* monoclinic HfO2 in P21/c, W on Hf's site next to a vacancy of O, charge +2, spin 1, on the O site with 3 Hf at a mean 2.08 Å, about C1 symmetry, nucleus: Hf with 7 O at 2.04 to 2.35 Å, 3.48 Å from the atom with the most spin: r2SCAN on HSE06 geometries site spin magnetisation (Voronoi-cell integration) 0.006 electrons